[PET-OMat-S (machine-learned potential)] Zr2Hf2C3N (R-3m, no. 166), -2.4% biaxial strain in the (0001) plane: energy relative to the unstrained cell = 23.26 meV/atom, mean in-plane stress, positive in tension = -12.74 GPa
[r²SCAN] Sr5V4O15 (P-3m1): largest spin moment on one atom = 0.000 μB